Simulation summary

compound  symmetry  case  functional  remark  result
cubic Nb₃Al₂C  P4₁32  niobium-site rhenium (Re_Nb), 1/12 substitution  r2SCAN+rVV10  -  theoretical ε(lowest unoccupied) − ε(highest occupied) 0.000 eV
Rh2InP  Pmmn  (100) surface, 3.5 Å film  HSE06  doubtful: it includes the strain energy of another functional's geometry  γ_surf 1.22 J/m2
cubic Ga₃BN₄  P4̄3m  -  PBEsol+D3  -  formation energy -0.59 eV per atom
orthorhombic TaMoS₃Te  Imm2  neutral molybdenum-on-tellurium antisite defect (Mo_Te), 24 atoms/cell  rVV10  doubtful: the cell, or its vacuum, may be too small for this result  average DOS within approximately ±0.4 eV of the Fermi level 0.335 states/eV per atom
YScN2  I41/amd  (110) surface, 9.9 Å film  r2SCAN+D3(BJ)-ATM  -  electron affinity (EA) 2.12 eV
MgS2O7  P-1  Ca substituting for Mg (site 1 of 2), 1 in 4  HSE06  -  length of lattice vector a 5.018 Å; b lattice parameter 7.134 Å; c lattice constant 8.461 Å; mean dopant-site bond length (CN = 6) 2.313 Å; change in average atomic volume 5.303 %
monoclinic ZrS₂  P2₁/m  (100) face, thickness t = 4.8 Å  HISS  -  theoretical min. direct gap 2.249 eV
scheelite CaWO₄  -  (101) face, thickness t = 4.7 Å  r2SCAN  -  average distance from each atom to its closest neighbor 1.862 Å; film thickness t from the outermost nuclear positions 4.323 Å; minimum nearest-neighbour distance 1.772 Å
monoclinic ordered NbMoS₁.₅Se₂.₅  Cm  free-standing 2D crystal, 2-layer slab  rVV10  -  cleavage energy Ecl 0.51 J/m2
monoclinic AgCrO₃F  C2/m  -  HSE06+D3(BJ)  -  theoretical widest band gap in the vicinity of the Fermi level 2.685 eV; theoretical ε(lowest unoccupied) − ε(highest occupied) 2.685 eV
CaIrO₃  -  slab cut parallel to the (001) plane, thickness: approx. 10 Å  PBEsol  -  average DOS within approximately ±0.2 eV of the Fermi level 0.700 states/eV per atom
monoclinic ordered Mg₀.₄Zn₀.₁Cd₀.₅Se₀.₈Te₀.₂  Cm  -  r2SCAN  doubtful: it includes the strain energy of another functional's geometry  formation energy -0.94 eV per atom
trigonal AuAg₄In  P3m1  (112̄0) face, thickness t = 4.4 Å  HSEsol  doubtful  vacuum work function 4.59 eV
triclinic Pd₃Bi₂MnO₈  P1̄  -  r2SCAN  -  average DOS within approximately ±0.4 eV of the Fermi level 0.166 states/eV per atom; spin polarization near EF 13.86 %; largest atomic spin magnetic moment 2.716 μB
tetragonal LaAuIn₅  P4/mmm  neutral lanthanum-on-gold antisite defect (La_Au), 28-atom simulation cell, with respect to the elemental phases  PET-OMat-S (machine-learned potential)  -  formation energy E_f 2.14 eV
tetragonal CrPt₆In  P4/mmm  neutral carbon interstitial (Cᵢ), 32 atoms/cell  PBEsol  -  average DOS within approximately ±0.4 eV of the Fermi level 0.848 states/eV per atom; spin polarization near EF 44.32 %; largest atomic spin magnetic moment 2.528 μB